How well do first-principles methods describe colquiriite-type LiCaVF6?

Lattice constant a
- calculated, DFT-PBE: 5.197 Å
- calculated, PBE+U: 5.223 Å
- expt.: 5.131 Å (LiCaAlF6 type)

Lattice constant c
- calculated, DFT-PBE: 9.93 Å
- calculated, PBE+U: 9.906 Å
- expt.: 9.78 Å (LiCaAlF6 type)